DFT results

Zn3Ge2Te5 [R3m] / r²SCAN+rVV10 / calculated energy gap 1.28 eV
orthorhombic Cs2PbO3 [Cmcm, No. 63] / HSE06 / calculated energy gap 2.92 eV